DFT results

compound	case	theory	remark	intensity-weighted band center in the harmonic approximation [cm^-1]
α-cristobalite SiO2(101) with 4.9 single silanols per nm²	band of the Si-O stretch of OH bonded to Si (mixed with the bend of OH bonded to Si; motion of the slab's own bonds; 5 modes per cell) at the reacting site before the step O-SiMe3* + Sn(NMe2)4 → O-Sn(NMe2)3* + SiMe3(NMe2) (earlier: SiMe3(NMe2) binds at O-H and loses NMe2 as HNMe2), 1.6 nm² cell	PBEsol	such values missed their lab check in r2SCAN+rVV10	907